TiRuAl2 (F-43m) was studied in r2SCAN, where its electron effective mass m* equals 0.50 m_0.

Within r2SCAN, TlPaVO5 (C2/c) is found to have an absolute value of the spin moment μ_S at the V site (SOC included) of 0.67 μB and a total m_s (with SOC) of 0.99 μB per formula unit.